Computed values

* Zr4GaPN2 (P-6m2, no. 187), neutral phosphorus self-interstitial, simulation box of 32 atoms: LDA DOS near EF (about ±0.4 eV) 0.334 states/eV per atom